When AlGa₄BAs₆ (P3m1) (+1% biaxial strain in the (11-20) plane) is calculated with vdW-DF2, the V/N is 24.3 Å^3/atom.
We ran DFT (r2SCAN) on ordered MgSe₀.₁₂₅Te₀.₈₇₅ (Fmm2) (-0.75% biaxial strain in the (100) plane) and found that its V/N is 32.4 Å^3/atom.